{"formula": "Al2Ta3C(110) surface", "sg": "P4132", "xc": "r²SCAN", "work function [eV]": 4.23}
{"formula": "Ni2Fe5", "sg": "C2/m", "xc": "r²SCAN", "density [g/cm³]": 8.15, "energy above competing phases [meV/atom]": 48, "cohesive energy [eV/atom]": 4.68, "states at Fermi level [per eV per atom]": 0.80}
{"formula": "ScVO3", "sg": "Ibca", "xc": "r²SCAN", "remark": "the magnetic order is undecided", "net magnetic moment [μB per atom]": 0.40}
{"formula": "TaZr3C2N2", "sg": "R-3m", "xc": "r²SCAN", "formation energy [eV per atom]": -1.43}